r²SCAN run on Nb5Cr [Cmmm], -2% biaxial strain in the (001) plane finished: lattice constant a = 4.611 Å, b-axis length = 13.06 Å, unit-cell edge length c = 3.303 Å, theoretical density = 8.625 g cm⁻³, ⟨d_NN⟩ = 2.676 Å, minimum distance from Nb to its nearest neighbors = 2.630 Å
r²SCAN run on Ba6Se4S [C2/m], -1% biaxial strain in the (100) plane finished: computed E_gap = 0.00 eV